Simulation summary

Task: estimate the SevenNet-0 (machine-learned potential) result for Cu4Sc3 (space group I4/mmm).
Answer: frequency of the lowest Γ-point optical mode (negative values denote imaginary frequencies) 77.83 cm^-1

Task: estimate the HSE06+D3(BJ) result for C14H8S6 (space group P2_1/c) (under 2 GPa pressure).
Answer: frequency of the lowest Γ-point optical mode (negative values denote imaginary frequencies) 18.73 cm^-1

Q: What does PBEsol give for TiPtRu2 (space group P21/m)?
A: The frequency of the lowest Γ-point optical mode (negative values denote imaginary frequencies) is 103.6 cm^-1.

Q: What does PET-OMat-S (machine-learned potential) give for Cr6ZrGe6 (space group P6/mmm)?
A: The frequency of the lowest Γ-point optical mode (negative values denote imaginary frequencies) is 104.2 cm^-1.

Q: What does r²SCAN give for SrLi2Se2 (space group P-3m1)?
A: The frequency of the lowest Γ-point optical mode (negative values denote imaginary frequencies) is 102.5 cm^-1.

Q: What does PBEsol give for SnNb2Pb3O9 (space group P-3m1)?
A: The frequency of the lowest Γ-point optical mode (negative values denote imaginary frequencies) is -66.76 cm^-1.

Task: estimate the SevenNet-l3i5 (machine-learned potential) result for TaTiO4 (space group P2/c).
Answer: frequency of the lowest Γ-point optical mode (negative values denote imaginary frequencies) -78.84 cm^-1

Q: What does HSE06 give for Ti6Ge2Pt (space group P-62m)?
A: The frequency of the lowest Γ-point optical mode (negative values denote imaginary frequencies) is 113.6 cm^-1.

Q: What does MACE-MPA-0 (machine-learned potential) give for CoCuNi6 (space group P4/mmm)?
A: The frequency of the lowest Γ-point optical mode (negative values denote imaginary frequencies) is 143.1 cm^-1.

Q: What does PET-MAD-S 1.6 (machine-learned potential) give for Zn6S2Se3Te (space group Pm)?
A: The frequency of the lowest Γ-point optical mode (negative values denote imaginary frequencies) is 49.60 cm^-1.

Task: estimate the SG4 result for PbTiMg2 (space group P4/mmm).
Answer: frequency of the lowest Γ-point optical mode (negative values denote imaginary frequencies) 138.3 cm^-1

Q: What does PET-MAD-S 1.6+D3(BJ) (machine-learned potential) give for Al2NP (space group R3m)?
A: The frequency of the lowest Γ-point optical mode (negative values denote imaginary frequencies) is 165.9 cm^-1.

Q: What does PBEsol give for Hf3NiC (space group Cmcm)?
A: The frequency of the lowest Γ-point optical mode (negative values denote imaginary frequencies) is 77.48 cm^-1.

Task: estimate the MACE-MPA-0 (machine-learned potential) result for HfCaSiO5 (space group C2/c).
Answer: frequency of the lowest Γ-point optical mode (negative values denote imaginary frequencies) -48.84 cm^-1

Task: estimate the PET-MAD-S 1.6 (machine-learned potential) result for ZnMg2Se2Te (space group Cmc2_1).
Answer: frequency of the lowest Γ-point optical mode (negative values denote imaginary frequencies) 50.99 cm^-1

Q: What does PET-OMat-S (machine-learned potential) give for NiSrGe3 (space group I4mm)?
A: The frequency of the lowest Γ-point optical mode (negative values denote imaginary frequencies) is 98.28 cm^-1.

Task: estimate the PET-OMat-S (machine-learned potential) result for FeCo8 (space group I4/mmm).
Answer: frequency of the lowest Γ-point optical mode (negative values denote imaginary frequencies) 161.5 cm^-1

Q: What does PET-OMat-S (machine-learned potential) give for HfTiZr4In4 (space group P4/m)?
A: The frequency of the lowest Γ-point optical mode (negative values denote imaginary frequencies) is 62.97 cm^-1.

Task: estimate the MACE-MPA-0 (machine-learned potential) result for YS2 (space group C2/m).
Answer: frequency of the lowest Γ-point optical mode (negative values denote imaginary frequencies) 81.37 cm^-1

Q: What does MACE-MPA-0 (machine-learned potential) give for Cu2Nb5 (space group I4/mmm)?
A: The frequency of the lowest Γ-point optical mode (negative values denote imaginary frequencies) is 66.95 cm^-1.

Q: What does rVV10 give for C25H20BrNO3 (space group P1)?
A: The frequency of the lowest Γ-point optical mode (negative values denote imaginary frequencies) is 16.99 cm^-1.

Task: estimate the PET-OMat-S (machine-learned potential) result for Sn6AgCo (space group R-3).
Answer: frequency of the lowest Γ-point optical mode (negative values denote imaginary frequencies) 34.44 cm^-1

Q: What does PBEsol give for Al6WNb (space group Cmmm)?
A: The frequency of the lowest Γ-point optical mode (negative values denote imaginary frequencies) is -46.28 cm^-1.

Task: estimate the PET-MAD-S 1.6 (machine-learned potential) result for Sn4Ge2S3Te3 (space group P2/m).
Answer: frequency of the lowest Γ-point optical mode (negative values denote imaginary frequencies) -125.9 cm^-1

Task: estimate the PBEsol result for Pt3Fe8Mn (space group P2/m) (remark: not the ground state).
Answer: frequency of the lowest Γ-point optical mode (negative values denote imaginary frequencies) 43.72 cm^-1

Q: What does MACE-MPA-0 (machine-learned potential) give for Ag5CrP (space group P4/mmm) (remark: not the ground state)?
A: The frequency of the lowest Γ-point optical mode (negative values denote imaginary frequencies) is 70.07 cm^-1.

Q: What does PET-MAD-S 1.6 (machine-learned potential) give for Be3Zn4Se3Te4 (space group R3m)?
A: The frequency of the lowest Γ-point optical mode (negative values denote imaginary frequencies) is 30.21 cm^-1.

Task: estimate the MACE-MPA-0 (machine-learned potential) result for Ta2Ru2Al (space group P4/mbm).
Answer: frequency of the lowest Γ-point optical mode (negative values denote imaginary frequencies) -43.66 cm^-1

Task: estimate the PBEsol result for MoZnO3 (space group R-3).
Answer: frequency of the lowest Γ-point optical mode (negative values denote imaginary frequencies) -291.4 cm^-1

Q: What does PBEsol give for Ir2RhCo4Ni (space group P4/mmm)?
A: The frequency of the lowest Γ-point optical mode (negative values denote imaginary frequencies) is 109.1 cm^-1.

Task: estimate the MACE-MPA-0 (machine-learned potential) result for MgSc2GeO6 (space group R3).
Answer: frequency of the lowest Γ-point optical mode (negative values denote imaginary frequencies) 188.5 cm^-1

Q: What does PET-OMat-S (machine-learned potential) give for Cd2LuPt (space group Cmcm)?
A: The frequency of the lowest Γ-point optical mode (negative values denote imaginary frequencies) is 50.67 cm^-1.